Computed values

Q: What does LC-ωPBE-D3(BJ)/SMD//B3LYP-D4 give for HF2⁻ attack on a Ge(OH)F2-SiH3 cluster representing SiGe with Ge–Si bond rupture in aqueous medium (3 further explicit waters, etchant at 1 mol/L, an alternative to the lowest path found, associative path) (remark: this method missed its lab check; rough, as a constrained structure stands in for a saddle; ωB97M-V's barriers for Ge and SiGe are far above those from measured etch rates)?
A: The largest free energy barrier at 25 °C measured from the reactants or any preceding minimum is 175.0 kJ/mol.

Task: estimate the r2SCAN on HSE06 geometries result for P_C-F_C in 4H-silicon carbide (4H polytype, charge +1, spin 1/2, on the quasi-cubic site of C and the quasi-cubic site of C, about C1 symmetry, nucleus: C with 4 Si at 1.86 to 1.90 Å, 1.86 Å from the atom with the most spin).
Answer: N↑ − N↓ in the atom's Voronoi cell 0.060 electrons

Q: What does r2SCAN+rVV10 give for Ge(111), with one H on each top Ge atom, after adsorbing 0.8 HF per nm² (1.25 nm² cell) (remark: a rebuilt layer, which a real surface needn't reach; from a provisional projection)?
A: The mean H-Ge ICOHP for added H bonded to 1 Ge is -5.87 eV and the mean hydrogen–germanium bond order (ICOBI) for added hydrogen bound to 1 Ge is 0.86.

Task: estimate the PBEsol on r2SCAN geometries result for one impact of a neutral 25 eV Ar atom on hydroxylated monoclinic HfO2 (-111) with terminal and bridging OH densities of 2.3 and 2.3 nm⁻², after substitution of F for OH at 4.6 nm⁻² (incident along the normal, aimed at a point 0.1 Å from the highest Hf atom, on a line that passes 1.88 Å from F 0.6 Å above the top and 0.10 Å from Hf 0.4 Å below the top, slab at 0 K, at the moment of the greatest force on the projectile) (remark: not checked against measurements; one trajectory, not a mean).
Answer: PE vs. resting slab + distant projectile 20.00 eV

Task: estimate the r2SCAN meta-GGA result for P_Ga in zincblende gallium phosphide in F-43m (net spin 0 μB at charge +2 and 1 μB at charge +1).
Answer: mass-weighted lattice relaxation ΔQ between the +2 and +1 charge states 2.59 amu^½ Å and maximum atomic displacement between charge states +2 and +1 0.25 Å

Task: estimate the r2SCAN+rVV10 result for interstitial hydrogen near the interface between amorphous SiO2 and monolayer MoS2 (0.4 Å into the monolayer MoS2 from interface 1, bonded to 1 O at charge +1, bonded to 1 S at charge -1, Fermi level at the VBM of monolayer MoS2, against H2 molecules) (remark: one site in one model; its depth differs with its charge; not checked against measurements).
Answer: E_form(q = +1) 0.27 eV

Task: estimate the rev-vdW-DF2 result for the dissociation of adsorbed (CH3)3CNH2 into adsorbed (CH3)3CNH and H on Mo(110) at an EtCp precoverage of 2.3 nm⁻² (1.75 nm² cell) (remark: this method missed its lab check on clean surfaces' barriers).
Answer: forward barrier E_a,fwd, referenced to the adsorbed reactant 0.74 eV

Task: estimate the HSE06-D3(BJ)//r2SCAN+rVV10 result for the reaction Cd(OCH3)* + F* + Si(CH3)3(OCH3)(g) → Cd(OCH3)2* + SiF(CH3)3(g) at a top Cd atom (originally bonded to 7 F) on CdF2 surface with (111) orientation (1.50 nm² cell) (remark: not checked against measurements; a state may be metastable).
Answer: ΔE of ligand uptake -0.24 eV